Simulation summary

DFT (r2SCAN) predicts that an O atom (neighbours Zn at 1.90 Å (which has 4 O), Zn at 2.04 Å (4 O), In at 2.14 Å (5 O), In at 2.39 Å (6 O)) in amorphous oxide with a metal composition of In:Ga:Zn = 1:1:2 (quenched sample no. 8, free of defects) (remark: not checked against measurements; a learned potential made the glass) has an O 1s binding energy shift without final-state effects, relative to the O average in the defect-free film of 0.05 eV. DD-r²SCAN gives a vacancy of C in 3C-SiC (space group F-43m) (net spin 0 μB at charge +2 and 1 μB at charge +1) (remark: such barriers missed their lab check, and real ones can be far lower) a Marcus barrier for electron capture in charge state +2 of 0.01 eV, a classical activation energy for hole capture at charge +1, from the CC diagram of 0.65 eV and a Marcus-theory energy barrier to hole capture, initial charge +1 of 0.69 eV. TASK on r²SCAN geometries predicts that Ti-doped InGaZnO4 (R3m, 4% of Zn sites, 4.9×10²⁰ cm⁻³) (crystalline, Ga and Zn in distinct layers, ordered neutral dopants, lattice constants fixed at pristine r2SCAN values, SOC neglected) (remark: not checked against measurements) has a rigid-band Fermi level above the CBM of the pristine host at the same electron density of 1.051 eV and a g(EF) of the undoped host in the rigid-band model at equal electron concentration of 1.7e+21 per eV per cm³. transition-state theory with Eckart tunneling on CCSD(T)//ωB97X-D3(BJ) gives the gas-phase ligand-exchange reaction CuI + SiCl4 → CuCl + SiCl3I (remark: not checked against measurements; its basis overbinds saddles with such heavy atoms, so the barrier is probably too low) a log10 k_HPL at 100 °C (k in cm³/molecule/s) of -18.2, a log10 k_HPL at 200 °C (k in cm³/molecule/s) of -17.2, a log10 k_HPL at 300 °C (k in cm³/molecule/s) of -16.5 and a log10 k_HPL at 400 °C (k in cm³/molecule/s) of -16.1. rev-vdW-DF2 with HSE06 band edges gives the point defect Er_Ga in ordered Ga0.75Al0.25P (space group No. 215) (chemically ordered alloy, elemental reservoirs (Δμi = 0 for all species)) (remark: the guest's 4f shell is frozen; not checked against measurements) a formation energy with the Fermi level at midgap of 0.01 eV and a favoured charge state with the Fermi energy at the middle of the band gap of 0.00 e. PW6B95-D3(BJ)//ωB97X-D3(BJ) gives an intermediate in the gas-phase formation of MoH2Cl2 and AlH2Cl from MoHCl3 and AlH3 via ligand exchange (triplet spin state, new bonds formed and old bonds not yet broken) (remark: not checked against measurements) a ΔH(298 K) relative to separated reactants of -119.0 kJ/mol. rev-vdW-DF2 predicts that the reaction Al(CH3)3* → Al(CH3)2* + CH3* on Al/Sc-terminated Al3Sc(111) precovered with 2.5 (MeCp) per nm² (surface cell area 2.03 nm²) (remark: this method puts whole depositions too far uphill; the surface itself rearranges; may include a further rebuilding of the surface) has a reaction energy with each species adsorbed separately of -0.05 eV. r²SCAN+rVV10//rev-vdW-DF2 predicts that the sublimation Al3(C5Me5)3H6(s) → Al3(C5Me5)3H6(g) (Pna2_1 molecular solid, Z = 4) (remark: the same calculation in rev-vdW-DF2 missed its lab check on differences between like compounds) has a magnitude of the static lattice energy (vibrations neglected) of 178.7 kJ/mol and a molar enthalpy of sublimation at T = 298 K, taken as the electronic sublimation energy minus 2RT of 173.8 kJ/mol. DFT (r2SCAN) gives an In atom (bonded to 6 O; 3.61 Å from the defect) at an O vacancy (charge +2; the missing O was bonded to 2 In, 1 Ga and 1 Zn; nearest metals In at 2.3 Å, In at 2.3 Å, Ga at 2.3 Å, Zn at 2.4 Å and Ga at 3.6 Å) in amorphous In-Ga-Zn oxide (In:Ga:Zn = 3:2:1) (remark: such values missed their lab check, which had only other elements; a learned potential made the glass; includes a lasting rearrangement of the glass) a ¹¹⁵In NMR quadrupolar coupling parameter C_Q of 217 MHz and an electric-field-gradient (EFG) asymmetry η of 0.62. RPBE gives a perfect crystal of C11b MoSi2 (tension normal to (101) at 0 K, lateral lattice fixed, no shear, smallest cell so no slip is possible, tensile stress positive) a normal stress at 0% elongation of 0.2 GPa, a normal stress at 3% elongation of 11.2 GPa, a normal stress at 6% elongation of 20.1 GPa, a normal stress at 9% elongation of 27.0 GPa, a normal stress at 12% elongation of 32.1 GPa and a normal stress at 15% elongation of 35.5 GPa. r²SCAN+rVV10 gives a C atom (bonded to H and 2 C, and to W of the surface; one of 4 alike) of intact adsorbed MgCp2 on bare W(110) (coverage 0.88 per nm²) (remark: partly dissociated, with a bond stretched by over 18%) a C-H bond distance of 1.09 angstrom, a shortest C–C bond of 1.44 angstrom, a maximum bond distance r_max(C–C) of 1.50 angstrom, a distance from adsorbate C to the bonded surface W atom of 2.26 angstrom and a vertical position with respect to the top non-H surface atom prior to adsorption of 2.4 angstrom. PBEsol ΔSCF on r²SCAN+rVV10 geometries predicts that an O atom (bonded to C; O-C 1.17 Å; one of 6 alike) of intact adsorbed Co2(CO)8 on adsorbate-free Cu(111) (adsorbed at an areal density of 1.14/nm²) (remark: its lab check passed, but had no case like this; at best metastable, as a reacted form is lower) has an O 1s BE (vs. EF, one-point calibration to experiment) of 531.64 eV.